Simulation summary

ordered Rb0.5K1.5AuAs [Pm] (evaluated at temperature T = 300 K) was studied in r2SCAN+rVV10, where its 50% quantile of the κL-weighted phonon frequency distribution equals 26 cm⁻¹ and its 90% quantile of the κL-weighted phonon frequency distribution equals 94 cm⁻¹. Within HSE06 with spin–orbit coupling, HfPtSi [Pnma] is found to have a ni(300 K) of 8.6e+19 cm⁻³, a ni(600 K) of 1.4e+20 cm⁻³ and a ni(900 K) of 2.2e+20 cm⁻³. Bi2GdO4Br [P4/mmm] was studied in r2SCAN, where its net magnetization equals 0.00 μB/atom. Bi2Gd3O8 [Cm] was studied in r2SCAN, where its minimum gadolinium–oxygen bond distance d_min equals 2.17 Å and its minimum bismuth–oxygen bond distance d_min equals 2.18 Å.